Simulation summary

| compound | case | theory | remark | result |
|---|---|---|---|---|
| atomic S on the Si-terminated tetragonal MoSi2(112) surface | 1.2 S atoms/nm², most stable site | r2SCAN+rVV10 on rescaled rev-vdW-DF2 geometries | the same calculation in rev-vdW-DF2 missed its lab check on pure metals | energy change on adsorbing one sulfur atom from gaseous H2S, leaving H2 in the gas phase (negative if energy is released) -1.33 eV |
| AlMe2Cl adsorbed on zinc-blende ZnS(110), with one H2S for each top Zn, a third of them split into SH and H | non-dissociative adsorption, θ = 0.82 nm⁻² | rev-vdW-DF2//r2SCAN+rVV10 | not checked against measurements | E_ad with ½ E([AlMe2Cl]2) as the gas-phase reference -0.54 eV |
| AlMe2Cl adsorbed on bare MgO(100) | coverage 0.71 per nm², intact | rev-vdW-DF2//r2SCAN+rVV10 | not checked against measurements | E_ad with ½ E([AlMe2Cl]2) as the gas-phase reference -1.30 eV |
| clean AlAs(110) | reaction GaCH3(g) → GaCH3* (adsorption of a growth species), 1.36 nm² cell | HSE06-D3(BJ)//r2SCAN+rVV10 | not checked against measurements | adsorption energy E_ads (negative if bound) -2.00 eV |